DFT results

Q: What does DD-r²SCANH with spin-orbit coupling give for Al4Sb3As (P-43m)?
A: The excess of the least direct gap over the band gap by DD-r2SCANH is 0.15 eV.

Task: estimate the DD-r²SCANH with spin-orbit coupling result for BaMg2BiSb (P3m1).
Answer: excess of the least direct gap over the band gap by DD-r2SCANH 0.36 eV

Q: What does DD-r²SCANH with spin-orbit coupling give for Cd2ZnInGaAs2Se2S (Cm)?
A: The excess of the least direct gap over the band gap by DD-r2SCANH is 0.00 eV.

Task: estimate the DD-r²SCANH result for CaSO4 (I41/amd).
Answer: excess of the least direct gap over the band gap by DD-r2SCANH 0.00 eV

Task: estimate the DD-r²SCANH result for BeB2O4 (R-3).
Answer: excess of the least direct gap over the band gap by DD-r2SCANH 0.00 eV

Q: What does DD-r²SCANH with spin-orbit coupling give for ZnAlON (R3m)?
A: The excess of the least direct gap over the band gap by DD-r2SCANH is 0.00 eV.

Task: estimate the DD-r²SCANH with spin-orbit coupling result for Cs4Te3SeS2 (P-1).
Answer: excess of the least direct gap over the band gap by DD-r2SCANH 0.11 eV

Task: estimate the DD-r²SCANH with spin-orbit coupling result for rutile-type ZrO2 (P42/mnm).
Answer: excess of the least direct gap over the band gap by DD-r2SCANH 0.00 eV